DFT results

| crystal | space group | system | theory | remark | axial hyperfine parameter b of ⁹¹Zr (defined by A∥ = a + 2b) [MHz] |
|---|---|---|---|---|---|
| monoclinic ZrO2 | P21/c | Ge on Zr's site next to Mg on Zr's site, charge -1, spin 1/2, about C1 symmetry, nucleus: Zr with 7 O at 2.09 to 2.21 Å, 3.12 Å from the atom with the most spin | PBEsol on HSE06 geometries | this charge is never the stable one; the isotropic part lacks core polarization | 0.23 |